Calculated properties

compound	symmetry	system	method	remark	result
SrMg4Zn	Pmma	Ag substitutional on Mg (next to 6 Mg, 4 Sr and 2 Zn), substitution level 1/16	r2SCAN meta-GGA	-	DOS near E_F (about ±0.4 eV) 0.462 states/eV per atom
Hf4Ti2Si3Ge	Amm2	-	DFT-LDA	-	DOS near E_F (about ±0.4 eV) 0.799 states/eV per atom
Cs2Ca2PAs	P4mm	-	HSE06 hybrid DFT	-	enthalpy of formation -0.92 eV/atom
In5AlN6	P3m1	neutral Al-on-In antisite (site 4 of 5), 36-atom cell, from the pure elements	r2SCAN meta-GGA	-	E_f -2.90 eV
In3Al2N2P3	Imm2	-	WC	doubtful: it includes the strain energy of another functional's geometry	enthalpy of formation -0.30 eV/atom
HoTiGe(1 0 0) slab	P4/nmm	film thickness 4.0 Å	r2SCAN meta-GGA	-	DOS near E_F (about ±0.2 eV) 1.328 states/eV per atom; spin polarization ratio near the Fermi energy -51.17 %; maximum site-projected spin moment 3.744 μ_B
CoNi2Zn	I4/mmm	neutral antisite Zn on the Ni sublattice, 32-atom host supercell	r2SCAN meta-GGA	-	DOS near E_F (about ±0.4 eV) 0.717 states/eV per atom; spin polarization ratio near the Fermi energy -58.89 %; total magnetic moment per cell 20.44 μ_B; maximum site-projected spin moment 1.911 μ_B
ZnCd4Se5	I-4	-	DFT (PBEsol)	-	hole effective mass (harmonic mean over directions) 0.148 m₀; median photon energy of the optical transitions 4.457 eV
Zn2In2O5(11-20) slab	R3m	film thickness 6.9 Å	PBEsol+D3	-	surface energy 1.21 J m-2
LaSAt	R-3m	neutral At vacancy, 24-atom cell, from the pure elements	HSE06+D3(BJ)	doubtful: it includes the strain energy of another functional's geometry	E_f 3.97 eV
Ta3WRu2	-	(101) film, about 9 Å thick ({310} on the underlying cubic axes)	r2SCAN meta-GGA	-	DOS near E_F (about ±0.2 eV) 0.777 states/eV per atom
Pt3Pb7	Im-3m	-	r2SCAN meta-GGA	-	DOS near E_F (about ±0.4 eV) 0.475 states/eV per atom
Sr2CuO2Cl	R-3m	Br substitutional on Cl, substitution level 1/4	MGGAC	-	theoretical width of the largest electronic gap close to E_F 2.939 eV; theoretical energy of the lowest unoccupied state relative to the highest occupied state 2.939 eV
Mg2AsN3	Cmc2_1	S substitutional on N (next to 1 As), substitution level 1/24	r2SCAN meta-GGA	doubtful: the cell isn't fully relaxed	total magnetic moment per cell 1 μ_B; maximum site-projected spin moment 0.202 μ_B
CoNi5Cu4(1 1 0) slab	P4/mmm	film thickness 3.5 Å	HSE06 hybrid DFT	doubtful: it includes the strain energy of another functional's geometry	surface energy 1.27 J m-2
KLaTi2O6	Imm2	-	HSE06 hybrid DFT	-	theoretical width of the largest electronic gap close to E_F 3.447 eV; theoretical energy of the lowest unoccupied state relative to the highest occupied state 3.447 eV